| compound | space group | method | G-modulus [GPa] | Young's modulus (Y) [GPa] |
|---|---|---|---|---|
| cubic CdBr2 | Pa-3 | r²SCAN+rVV10 | 16 | 42 |
| trigonal LiBe2AlO4 | P3m1 | DFT-r2SCAN | 138 | 331 |